DFT-PBE gives the bismuth yttrium oxide BiYO3 (P3m1, #156) a lattice constant a of 3.766 Å, a lattice constant c of 6.050 Å, a density of 7.728 g/cm³, a mean distance to the nearest neighbour of 2.331 Å and a mean distance from Y to its 7 nearest neighbours of 2.395 Å.
MACE-MPA-0 (machine-learned potential) predicts that ordered K0.5Na2.5AuO (I4/mmm, #139) has a shear modulus (Hill average) of 19.52 GPa, a Young's modulus (Hill average) of 48.84 GPa and a highest zone-centre vibration of the computed cell of 297.1 cm⁻¹.
BLYP gives the (0001) surface of Ru-Ga compound Ru3Ga (P63/mmc, #194) (thickness t = 6.5 Å) a density of states within about 0.2 eV of the Fermi level of 1.268 states/eV per atom, a spin polarisation near the Fermi level of -14.85 % and a largest spin moment on one atom of 0.250 μB.
PBE+D3(BJ) predicts that ordered In0.5Ga0.5Se (Cm, #8) has a calculated band gap of 0.38 eV.
DFT-r2SCAN gives the Fe-Pt-Ni compound Fe2PtNi9 (P4/mmm, #123) (remark: doubtful: it includes the strain energy of another functional's geometry) a formation energy of -0.10 eV/atom.
DFT-r2SCAN gives Bi at the S position in Cd3S2Se (P-3m1, #164) (5.56% Bi doping) a lattice constant a of 3.943 Å, a lattice constant c of 9.593 Å, a mean distance from the doped site to its 6 nearest neighbours of 2.927 Å and a change in volume per atom of 1.735 %.
DFT (LDA) gives a neutral vacant Ga site in ordered Ga0.5Al0.5N (P3m1, #156) (36 atoms/cell) a calculated widest gap near the Fermi level of 2.232 eV and a calculated gap between filled and empty levels of 0.157 eV.
Experimentally, MoS2 (P63/mmc) has a formation enthalpy of -275 kJ/mol (298 K). DFT-r2SCAN gives 3R-molybdenum disulfide (remark: doubtful: it includes the strain energy of another functional's geometry) a formation energy of -0.99 eV/atom.